First-principles data

MACE-MPA-0 (machine-learned potential) gives Ti₃Os (Immm) (remark: without LO-TO splitting) a highest Γ-point phonon frequency of 223 1/cm. vdW-DF3-opt2 gives Cd2ScZn (F-43m) an average DOS within approximately ±0.2 eV of the Fermi level of 0.378 states/eV per atom and a mean Fermi speed of 6.750 10⁵ m/s. hybrid DFT (HSE06) gives Rb₃YCl₆ (R3̄) (on the lattice of Rb3YBr6) a frequency of the lowest Γ-point optical mode (negative values denote imaginary frequencies) of 36.51 1/cm. hybrid DFT (HSE06) gives Mo₂AlRh (P4/mmm) a calculated band gap of 0.0 eV. DFT (PBEsol) gives MgAu₂O₄ (I4₁/a) a cell volume per atom of 12 Å3/atom. r2SCAN+D3(BJ) gives Cs2SeI4 (I4/mmm) a frequency of the lowest Γ-point optical mode (negative values denote imaginary frequencies) of 11.82 1/cm, a mean clamped-ion dielectric constant of 3.753 and a mean long-wavelength refractive index of 1.937. DFT (r2SCAN) gives NbCoNiAl (F4̄3m) (at 1.5 GPa) a lattice parameter a of 5.947 Å, a theoretical density of 7.503 g/cm3, a mean nearest-neighbour (NN) spacing of 2.575 Å, a distance from aluminum to the closest atom in its first coordination shell of 2.575 Å, a longest Al–neighbour distance in the first coordination sphere of 2.575 Å and a (V − V0)/V0 of -0.788 %. DFT (PBEsol) predicts that B₄AsP₃ (Cm) has an electron effective mass m* of 0.34 m_0.